compound  case  theory  lowest Wiberg bond order from Ru to the ligand's alcohol OH  highest Wiberg bond order from Ru to the ligand's alcohol OH  Ru–N(amine) Wiberg bond index  smallest Ru–O(water) Wiberg bond index (WBI)  maximum Ru–OH₂ Wiberg bond index
[Ru(C6H15NO3)(H2O)3]3+ in water  octahedral, doublet, ligand bound by 2 alcohol OH and 1 amine N, protonated at alcohol O and coordinated alcohol O ×2; ligand, in any protonation state: triethanolamine  ωB97M-V/SMD//B3LYP-D4 with no outer waters  0.42  0.44  0.47  0.28  0.40